Simulation summary

NaRuBiSbO6 (space group R3), +2.4% (0001) biaxial strain / CHGNet 0.3.0 (machine-learned potential) / strain energy E_s 6.956 meV/atom / average in-plane stress (tensile positive) 3.458 GPa
In8As7Sb (space group P-4m2), +1.2% (001) biaxial strain / GFN1-xTB (tight binding) / strain energy E_s 0.897 meV/atom / average in-plane stress (tensile positive) 0.423 GPa
Ga2Al3BAs6 (space group Cm), -1.2% biaxial strain in the (010) plane / GFN1-xTB (tight binding) / strain energy E_s 2.535 meV/atom / average in-plane stress (tensile positive) -1.636 GPa
Ba4Hf3S10 (space group I4/mmm), strained +3.6% in shear between [100] and [001] / PBEsol / strain energy E_s 2.609 meV/atom / shear stress 0.916 GPa
AuGeSb (space group F-43m), under uniaxial strain of +3% in the [110] direction / MACE-MPA-0 (machine-learned potential) / strain energy E_s 0.825 meV/atom / uniaxial stress (tension positive) 0.330 GPa
HfZrTi2Se8, 2D form, in-plane uniaxial ε = -0.5%, ⊥ shortest lattice translation / r²SCAN / strain energy E_s 0.267 meV/atom / uniaxial stress as force per unit width (positive for tension) -0.365 N/m
4H-germanium, under uniaxial strain of +3% in the [0001] direction / LDA / strain energy E_s 8.761 meV/atom / uniaxial stress (tension positive) 4.142 GPa
BaSrPbF6 (space group Imm2), under uniaxial strain of +1% in the [100] direction / PET-OMat-S (machine-learned potential) / strain energy E_s 0.374 meV/atom / uniaxial stress (tension positive) 0.662 GPa
coloradoite (mercury(II) telluride), -3% (110) biaxial strain / B1WC / strain energy E_s 14.40 meV/atom / average in-plane stress (tensile positive) -2.197 GPa
In2Ga2AsSb3 (space group R-3m), under uniaxial strain of -2.25% in the [0001] direction / r²SCAN-L / strain energy E_s 2.499 meV/atom / uniaxial stress (tension positive) -0.769 GPa
MnGe (space group P213), +3% uniaxial strain along [001], other dimensions held / MACE-MPA-0 (machine-learned potential) / strain energy E_s 7.955 meV/atom / uniaxial stress (tension positive) 6.036 GPa
Pt8SeS7 (space group P1), +1.6% uniaxial deformation along [010], cell otherwise fixed / GFN1-xTB (tight binding) / strain energy E_s 2.309 meV/atom / uniaxial stress (tension positive) 2.543 GPa
Ge2S3H2 (space group R-3), +1.5% (0001) biaxial strain / r²SCAN+D3(BJ) / strain energy E_s 0.368 meV/atom / average in-plane stress (tensile positive) 0.260 GPa
C2H6Cd (space group P2_1/c), strained +6.75% in shear between [010] and [100] / rVV10 / strain energy E_s 0.746 meV/atom / shear stress 0.292 GPa
MoCrPt6 (space group P4/mmm), +3% equibiaxial strain in (100), other strain components zero / MACE-MPA-0 (machine-learned potential) / strain energy E_s 42.62 meV/atom / average in-plane stress (tensile positive) 13.55 GPa
Cs2NaScCl6 double perovskite (space group Fm-3m), +2% biaxial strain in the (001) plane / LDA / strain energy E_s 3.728 meV/atom / average in-plane stress (tensile positive) 1.146 GPa